Computed values

| crystal | system | theory | remark | result |
|---|---|---|---|---|
| Ru at the Σ5 (310)/[001] symmetric tilt GB in body-centred cubic Mo | 1 solute atom per 0.78 nm² | r2SCAN | only its sign was checked against measurements | ΔW_sep per solute atom (Rice-Wang), solute at the most stable site of either fracture surface, negative for embrittlement -0.24 eV; change in work of separation per unit area (solute at its most stable site on either fracture surface) -0.05 J/m² |
| amorphous WO3 surface (4.1 OH nm⁻²) representing the native oxide on W compared with the amorphous SiO2 surface (4.1 OH nm⁻²) | initial uptake of MoCl5 after the inhibitor bis(dimethylamino)dimethylsilane (100 Pa; a full layer wherever it stays), at 10 Pa precursor | transition-state theory on rev-vdW-DF2//r²SCAN+rVV10 (no better than guessing on published processes) | this method missed its lab check on sticking probabilities; first steps on ideal surfaces, not a film's selectivity; one patch of a glass that a learned potential made; the slab has a lower form; this approach missed its lab check on selectivity; uptake on oxidised W may be too high | log10 of the uptake rate ratio, surface-oxidized W versus SiO2, 250 °C 7.7 |
| the Σ9 (111)/(-1-15)[1-10] asymmetric tilt grain boundary in bcc Ta | - | r2SCAN | not checked against measurements; may depend on the cell's size | separation energy 4.42 J/m² |
| gaseous Mo(CO)(PH3)⁻ | doublet, rearranged, anion of: carbonyl(phosphine)molybdenum | ωB97X-D3(BJ) | - | zero-point energy 0.833 eV; lowest harmonic wavenumber ν̃_min 93 cm-1; maximum harmonic wavenumber ν̃_max 2418 cm-1 |